Simulation summary

crystal, space group, method, λ_dip (reflectance) [nm], reflectance at the local minimum of the reflection spectrum [%]
ErMnGe, Pnma, DFT (r2SCAN), 610, 42
Sr2Zn4SnSi3, P-4m2, DFT (r2SCAN), 730, 41
La2Mg15Al2, R-3m, DFT (r2SCAN), 480, 70
Sc3PdSe, Cmcm, DFT (r2SCAN), 480, 33